First-principles data

Calculations on RuCuBC (Amm2) with GGA-PBEsol yield a formation enthalpy of 0.41 eV per atom.
Calculations on a two-dimensional crystal of NbS2 (niobium disulfide) (P6_3/mmc) (1 layer) with GGA-PBE (remark: doubtful: it includes the strain energy of another functional's geometry) yield a formation enthalpy of -1.10 eV per atom.
With SevenNet-l3i5+D3(BJ) (machine-learned potential), we obtain for the lead calcium titanium oxide PbCaTi2O6 (I-42m) a formation enthalpy of -2.78 eV per atom.
With MACE-MPA-0+D3(BJ) (machine-learned potential), we obtain for CdZnP2O7 (C2) a formation enthalpy of -2.14 eV per atom.
Calculations on intermetallic PtNi3 (C2/m) with r²SCAN (remark: doubtful: it includes the strain energy of another functional's geometry) yield a formation enthalpy of -0.07 eV per atom.
Calculations on the hafnium titanium zirconium oxide HfTiZr2O8 (P-42m) with GGA-PBEsol yield a formation enthalpy of -3.44 eV per atom.
Calculations on Si7Ge (R3) with MS2 (remark: doubtful: it includes the strain energy of another functional's geometry) yield a formation enthalpy of 0.18 eV per atom.
Calculations on intermetallic HfSn (P2_13) with PET-MAD-S 1.6 (machine-learned potential) yield a formation enthalpy of -0.30 eV per atom.
With r²SCAN+rVV10, we obtain for Ta2ZrSi9C12 (P31m) (remark: doubtful: it includes the strain energy of another functional's geometry) a formation enthalpy of -0.15 eV per atom.
Measurements on SnS2 (berndtite, P-3m1) find a formation enthalpy of -40 kcal/mol. Calculations on SnS2 (tin disulfide) (Pbcn) with r²SCAN (remark: doubtful: it includes the strain energy of another functional's geometry) yield a formation enthalpy of -0.34 eV per atom.
With GGA-PBE, we obtain for TiGeSi (C2/c) a formation enthalpy of -0.47 eV per atom.
Calculations on TaAs2 (C2/m) with PET-OMAD-S (machine-learned potential) yield a formation enthalpy of -0.52 eV per atom.
With MACE-MPA-0 (machine-learned potential), we obtain for intermetallic TaNbCo3Ga (P-6m2) a formation enthalpy of -0.28 eV per atom.
Calculations on the cadmium cobalt selenide Cd3CoSe4 (Amm2) with optB88-vdW (remark: doubtful: it includes the strain energy of another functional's geometry) yield a formation enthalpy of -0.33 eV per atom.
With GGA-PBEsol, we obtain for CdNi2O4 (Fd-3m) a formation enthalpy of -0.88 eV per atom.
Calculations on LiSbO3 (R-3) with PBE+D3(BJ) (remark: doubtful: it includes the strain energy of another functional's geometry) yield a formation enthalpy of -1.74 eV per atom.
With SevenNet-l3i5 (machine-learned potential), we obtain for CdHg2ZnS4 (Amm2) a formation enthalpy of -0.41 eV per atom.
Calculations on Na4SiGeO6 (Cm) with GGA-PBEsol yield a formation enthalpy of -2.13 eV per atom.
When Cu2GeSe3 (Imm2) is measured, the formation enthalpy is -174.5 kJ/mol (298 K, EMF). Calculations on orthorhombic copper germanium selenide with GGA-PBEsol yield a formation enthalpy of -0.23 eV per atom.
With DFT-LDA, we obtain for MoP (P63/mmc) (remark: doubtful: it includes the strain energy of another functional's geometry) a formation enthalpy of -0.73 eV per atom.
Calculations on Ru3Ni (Pmmm) with GGA-PBEsol yield a formation enthalpy of 0.13 eV per atom.
Calculations on the copper indium gallium oxide Cu2InGaO4 (P-3m1) with SevenNet-0 (machine-learned potential) yield a formation enthalpy of -1.22 eV per atom.
Calculations on a two-dimensional crystal of Ge2AsP with GGA-PBE yield a formation enthalpy of -0.03 eV per atom.
Calculations on Si2CGe (Pmn2_1) with DFT-LDA (remark: doubtful: it includes the strain energy of another functional's geometry) yield a formation enthalpy of 0.24 eV per atom.
With PET-OMAD-S (machine-learned potential), we obtain for the scandium aluminum nitride ScAlN2 (Cm) a formation enthalpy of -1.62 eV per atom.
Experimentally, CTa2 (P-3m1) has a formation enthalpy of -48.5 kcal/mol (298 K). With PET-OMAD-S (machine-learned potential), we obtain for anti-CdI2-type CTa2 a formation enthalpy of -0.65 eV per atom.
Calculations on a two-dimensional crystal of PbSiCS (R3m) (1 layer) with PBE+D3(BJ) yield a formation enthalpy of 0.43 eV per atom.
Calculations on Mo4S2Se5Te (P3m1) with DFT-LDA (remark: doubtful: it includes the strain energy of another functional's geometry) yield a formation enthalpy of -0.74 eV per atom.
With r²SCAN, we obtain for luzonite-type Ga3AlAs4 (remark: doubtful: it includes the strain energy of another functional's geometry) a formation enthalpy of -0.50 eV per atom.
With PET-MAD-S 1.6 (machine-learned potential), we obtain for Zr5ScVTe2 (Amm2) a formation enthalpy of -0.52 eV per atom.
With AM05, we obtain for CsRbAg2F6 (I422) (remark: doubtful: it includes the strain energy of another functional's geometry) a formation enthalpy of -1.82 eV per atom.
When TaS2 (phase not stated) is measured, the formation enthalpy is -84.6 kcal/mol (298 K). With r²SCAN+D3(BJ), we obtain for 1T-tantalum disulfide (P-3m1) a formation enthalpy of -1.24 eV per atom.